Computed values

When Al-doped 4H-SiC (10^18 cm⁻³) grown at 1850 °C with an anion share of 1 is calculated with HSE06 defect energies in mass action, the log10 of the holes per cm³ is 17.05, the log10 of the compensating charge per cm³ is 12.63, the log10 of the solubility per cm³ is 19.88 and the supersaturation is -1.41 eV.